Calculated properties

| Compound | System | Functional | Hirshfeld spin population on the allyl ligand | Spin population (Hirshfeld) of the bromine atom | min. Hirshfeld spin pop., single carbonyl ligand | Maximum Hirshfeld spin population on a single CO ligand |
|---|---|---|---|---|---|---|
| gaseous Ru(allyl)Br(CO)3⁺ | doublet, cation of: (allyl)bromotricarbonylruthenium | ωB97X-D3(BJ) | 0.11 | 0.36 | 0.00 | 0.05 |